| Crystal | Case | Functional | Remark | Adsorption energy (negative if bound) [eV] |
|---|---|---|---|---|
| Si2Cl6 adsorbed on (100)-oriented, Co/Si-terminated CoSi after prior adsorption of 6.8 Cl atoms per nm² | 1.17 nm² cell | optB88-vdW//rev-vdW-DF2 | the same calculation in rev-vdW-DF2 missed its lab check on clean surfaces | -0.67 |